We ran r2SCAN+rVV10 on Zr10In3Bi3 (P-62m) and found that its shear modulus μ is 47 GPa and its modulus of elasticity is 124 GPa.
We ran r2SCAN+rVV10 on Sm3GaO6 (Cmc2_1) and found that its shear modulus μ is 62 GPa and its modulus of elasticity is 163 GPa.